DFT results

crystal; space group; case; functional; remark; formation energy from the elements [eV atom⁻¹]; experimental value
orthorhombic AuAgCo2Fe4; Pmmm, orthorhombic; periodic 1/1 multilayer; r²SCAN; doubtful: it includes the strain energy of another functional's geometry; 0.11; -
tetragonal AlCdCuMn; P4mm, tetragonal; -; GGA-PBEsol; -; -0.03; -
orthorhombic MgCaAsBr; Pmm2, orthorhombic; -; PET-OMat-S (machine-learned potential); -; -1.08; -
paraelectric antimony sulfoiodide; Pnma, orthorhombic; -; r2SCAN+D3(BJ); -; -0.53; SbSI (phase not stated): formation enthalpy = -25.4 kcal/mol (vapour pressure measurement)
stannite copper manganese tin sulfide; I-42m, tetragonal; -; RPBE; doubtful: it includes the strain energy of another functional's geometry; -0.38; -
monoclinic Ni2PtRuSi4; Pm, monoclinic; periodic 1/1 multilayer; LDA; doubtful: it includes the strain energy of another functional's geometry; -0.62; -
Cr3Si-type trimolybdenum silicide; -; -; LDA; -; -0.37; formation enthalpy = -116.4 kJ/mol (cubic)
tetragonal Pd2SrAsSb; I4mm, tetragonal; -; r²SCAN; doubtful: it includes the strain energy of another functional's geometry; -0.82; -
trigonal HgCuLi2Sb2; P3m1, trigonal; periodic 4/4 multilayer; SevenNet-0 (machine-learned potential); -; -0.28; -
monoclinic ZnMgPI; Pm, monoclinic; periodic 1/1 multilayer; WC; doubtful: it includes the strain energy of another functional's geometry; -0.45; -
Mg4SiGe; P4/nmm; 2 + 2 superlattice; PET-MAD-S 1.6 (machine-learned potential); -; -0.28; -
monoclinic ZnCd3TeSSe2; Pm, monoclinic; periodic 3/3 multilayer; GGA-PBEsol; doubtful: the cells may differ in a second way, such as a distortion that only some of them made, so their differences needn't come from the stated change; -0.54; -